Simulation summary

The Zr-O pair (Zr on Cu's site and interstitial O) in Cu (space group Fm-3m) (108-site supercell, 4.14 Å apart, sharing 1 host neighbour, O beside 6 Cu) was studied in DFT (r2SCAN), where its change in relaxation volume upon pair formation equals 0.3 Å^3, its max. displacement of a matrix atom equals 0.24 Å, its partial charge on zirconium from Bader analysis equals 1.51 e, its nearest Zr–Cu separation equals 2.58 Å, its displacement of Zr from the ideal lattice site equals 0.04 Å and its partial charge on oxygen from Bader analysis equals -1.15 e.